SnIr2Sb4Te in Pnnm, no. 58, temperature: 900, doping: 20 by scattering in proportion to the density of states in r2SCAN with spin-orbit coupling => Seebeck coefficient α with DOS-proportional scattering at an n-type carrier density of 10²⁰ cm⁻³ and 900 K -91 μV/K, p-type Seebeck coefficient S (10²⁰ cm⁻³, 900 K, DOS-proportional scattering) -6 μV/K